DFT results

| compound | space group | system | functional | remark | result | experiment |
|---|---|---|---|---|---|---|
| (10-10)-oriented PdCo5 surface | #164 | 8.8 Å film | r2SCAN | - | mean density of states in a window of roughly ±0.2 eV centred on EF 0.821 states/eV per atom; spin polarization ratio near the Fermi energy -65.18 %; largest single-site spin moment (m_max) 2.163 μ_B | - |
| Ca8Zn6CdIn | Cmmm | - | PET-MAD-S 1.6 (machine-learned potential) | - | average volume per atom 25 Å^3/atom | - |
| (11-20)-oriented Y3C2 surface | #164 | 5.4 Å film | r2SCAN | - | work function Φ 2.6 eV | - |
| ordered ScSe0.5S0.5 | #194 | neutral vacancy on the sulfur sublattice (V_S), 32-atom cell | HSE03 | doubtful: the average over energy may be far from the value at the Fermi level itself, and can even change the other way | mean density of states in a window of roughly ±0.4 eV centred on EF 0.402 states/eV per atom | - |
| Sn3Mg | #139 | neutral vacancy on the magnesium sublattice (V_Mg), 32-atom cell | AM05 | - | mean density of states in a window of roughly ±0.4 eV centred on EF 0.522 states/eV per atom | - |
| Cu4AgCa | #216 | - | mTASK | - | mean density of states in a window of roughly ±0.4 eV centred on EF 0.355 states/eV per atom | - |
| Co4Ca2Ge3P | #99 | substitutional nickel on the cobalt site (Ni_Co) (next to 2 Ge and 2 P), 12.5% Ni | GAM | - | mean density of states in a window of roughly ±0.4 eV centred on EF 0.601 states/eV per atom; spin polarization ratio near the Fermi energy -0.80 %; net magnetic moment of the simulation cell (spin only) 2.21 μ_B; largest single-site spin moment (m_max) 0.747 μ_B | - |
| (010)-oriented β-boric oxide surface | #36 | 9.2 Å film | PBEsol | - | calculated bandgap energy 6.4 eV | bulk B2O3 (phase not stated): band gap 9.0 eV |